According to ωB97M-V/SMD//B3LYP-D4, ethylenediamine-assisted hydrolysis of the Ge–Si bond in GeH2(SiH3)-SiH3 (SiGe cluster model) in aqueous solution (3 additional explicit water molecules, 1 M etchant, direct pathway without adduct formation) (remark: this method missed its lab check) has a Gibbs free energy of the reactant complex relative to the separated reactants at 25 °C of 23.9 kJ mol⁻¹. According to LC-ωPBE-D3(BJ)/SMD//B3LYP-D4, B–O bond cleavage in B(OH)2-OSi(OH)3 (a borosilicate glass cluster model) by H3PO4 in aqueous solution (4 added explicit waters, c(etchant) = 1 mol/L, along the associative path) (remark: this method missed its lab check) has a Gibbs free energy of the reactant complex relative to the separated reactants at 25 °C of 14.7 kJ mol⁻¹, an activation free energy from the separated reactants to the first transition state (B–O bond formation) at 25 °C of 38.2 kJ mol⁻¹, a Gibbs free energy of the first intermediate (adduct) relative to the separated reactants at 25 °C of 25.2 kJ mol⁻¹, a Gibbs free energy of the second transition state (H transfer) relative to the separated reactants at 25 °C of 44.1 kJ mol⁻¹, a G_rel of intermediate 2 (adduct, 25 °C, reference: reactants at infinite separation) of 41.4 kJ mol⁻¹ and a TS3 free energy vs. free reactants (B-O bond rupture, 25 °C) of 53.5 kJ mol⁻¹. At the ωB97M-V/C-PCM//B3LYP-D4 level, aqueous-phase scission of the gallium–nitrogen bond in Ga(OH)2(H2O)-NHGa(OH)2(H2O) (a molecular model for GaN) by H2SO4 (3 additional explicit water molecules, 1 M preassociated etchant, incoming ligand binds to the metal first) (remark: this method missed its lab check; includes the metal's uptake of water; the metal may hold too few waters; forms with a further bridge, which can be much lower, were left out) shows a Gibbs free energy of the reactant complex relative to the separated reactants at 25 °C of -58.5 kJ mol⁻¹, an activation free energy from the separated reactants to the first transition state (Ga–O bond formation) at 25 °C of -41.9 kJ mol⁻¹, a Gibbs free energy of the intermediate (bond intact, new non-water ligand on the metal) relative to the separated reactants at 25 °C of -98.2 kJ mol⁻¹ and a Gibbs free energy of the product complex relative to the separated reactants at 25 °C of -105.7 kJ mol⁻¹. At the LC-ωPBE-D3(BJ)/SMD//B3LYP-D4 level, the aqueous cleavage of the Si-N bond of Si(SiH3)3-NHSiH3 (a cluster model of silicon-rich nitride) by HF with H3O⁺ (3 more waters included explicitly, 1 mol dm⁻³ etchant with its components already associated, proceeds associatively) (remark: this method missed its lab check) shows a Gibbs free energy of the reactant complex relative to the separated reactants at 25 °C of 10.5 kJ mol⁻¹, a G(TS1) − ΣG(isolated reactants) at 25 °C (Si–F bond formation and 2 H transfers) of 13.4 kJ mol⁻¹, a Gibbs free energy change for forming the intermediate adduct from the separated reactants at 25 °C of -1.4 kJ mol⁻¹ and a Gibbs free energy of the product complex relative to the separated reactants at 25 °C of -35.6 kJ mol⁻¹. At the PBE0-D3(BJ)/SMD//B3LYP-D4 level, the aqueous cleavage of the Ge-O bond of GeH(GeH3)2-OH (a cluster model of germanium) by OH⁻ (3 added explicit waters, c(etchant) = 1 mol/L, along the associative path) (remark: this method missed its lab check) shows a Gibbs free energy of the reactant complex relative to the separated reactants at 25 °C of 11.0 kJ mol⁻¹, a Gibbs free energy of the first transition state (Ge-O bond formation and H transfer) relative to the separated reactants at 25 °C of 38.8 kJ mol⁻¹, a Gibbs free energy change for forming the intermediate adduct from the separated reactants at 25 °C of 38.2 kJ mol⁻¹, a free energy of the second transition state (Ge–O bond breaking and hydrogen transfer) with respect to the isolated reactants at 25 °C of 38.4 kJ mol⁻¹ and a Gibbs free energy of the product complex relative to the separated reactants at 25 °C of 12.6 kJ mol⁻¹. At the PBE0-D3(BJ)/SMD//B3LYP-D4 level, the aqueous-phase oxidation of the silicon–germanium bond in SiH(GeH3)2-GeH3 (a model cluster for SiGe) using H2O2 as the oxidant along with HCl (3 additional explicit water molecules, 1 M preassociated etchant, single-step oxidation) (remark: this method missed its lab check) shows a Gibbs free energy of the reactant complex relative to the separated reactants at 25 °C of 24.0 kJ mol⁻¹, a free-energy barrier relative to infinitely separated reactants, Si-O forms, Ge-O forms, Si-Ge breaks, O-O breaks, 2 H transfers, 25 °C of 133.4 kJ mol⁻¹ and a Gibbs free energy of the product complex relative to the separated reactants at 25 °C of -378.1 kJ mol⁻¹. At the LC-ωPBE-D3(BJ)/SMD//B3LYP-D4 level, the aqueous cleavage of the Si-O bond of SiF3-OGa(OH)2(H2O) (a cluster model of a silicate of Ga) by water (helped by H3PO4) (3 further explicit waters, etchant at 1 mol/L, associative path) (remark: this method missed its lab check; includes the metal's uptake of water; the metal may hold too few waters; forms with a further bridge, which can be much lower, were left out) shows a Gibbs free energy of the reactant complex relative to the separated reactants at 25 °C of -21.0 kJ mol⁻¹, an activation free energy from the separated reactants to the first transition state (Si–O bond formation) at 25 °C of 8.2 kJ mol⁻¹, a Gibbs free energy of the first intermediate (adduct) relative to the separated reactants at 25 °C of 3.1 kJ mol⁻¹, a relative Gibbs energy of TS2 (2 H transfers, 25 °C, separated reactants = 0) of 4.0 kJ mol⁻¹, a G_rel of intermediate 2 (adduct, 25 °C, reference: reactants at infinite separation) of -11.8 kJ mol⁻¹ and a Gibbs free energy of the product complex relative to the separated reactants at 25 °C of -20.7 kJ mol⁻¹. According to PBE0-D3(BJ)/SMD//B3LYP-D4, the aqueous cleavage of the Ga-O bond of GaF2(H2O)-OGa(OH)2(H2O) (a cluster model of Ga2O3) by H2O2 (keeping its O-O bond) (3 further explicit waters, etchant at 1 mol/L, a path on which the metal first binds the new group) (remark: this method missed its lab check; includes the metal's uptake of water; the metal may hold too few waters; forms with a further bridge, which can be much lower, were left out) has a Gibbs free energy of the reactant complex relative to the separated reactants at 25 °C of -21.0 kJ mol⁻¹, a Gibbs free energy of the first transition state (Ga-O bond formation and H transfer) relative to the separated reactants at 25 °C of 16.0 kJ mol⁻¹, a Gibbs free energy of the intermediate (bond intact, new non-water ligand on the metal) relative to the separated reactants at 25 °C of -4.7 kJ mol⁻¹, a free energy of the second transition state (Ga–O bond breaking) relative to the isolated reactants at 25 °C of 24.6 kJ mol⁻¹ and a Gibbs free energy of the product complex relative to the separated reactants at 25 °C of 2.8 kJ mol⁻¹.